Computed values

Formula  Space group  Case  Functional  Remark  Axial hyperfine parameter b of ⁹¹Zr (defined by A∥ = a + 2b) [MHz]
monoclinic zirconia  -  Ta atom occupying a Zr lattice site neighboring a Sc atom occupying a Zr lattice site, charge +1, spin 1/2, about C1 symmetry, nucleus: Zr with 7 O at 2.06 to 2.23 Å, 2.2 Å from the atom with the most spin  DFT-HSE06  the isotropic part lacks core polarization  0.64
HfZrO4 (HZO)  Pc, #7  Y atom occupying a Zr lattice site neighboring a Sc atom occupying a Hf lattice site, polar orthorhombic phase, Hf and Zr in alternate (001) planes, charge -1, spin 1/2, about C1 symmetry, nucleus: Zr with 7 O at 1.99 to 2.27 Å, 3.13 Å from the atom with the most spin  DD-PBE0 on HSE06 geometries  this charge is never the stable one; the isotropic part lacks core polarization  -0.21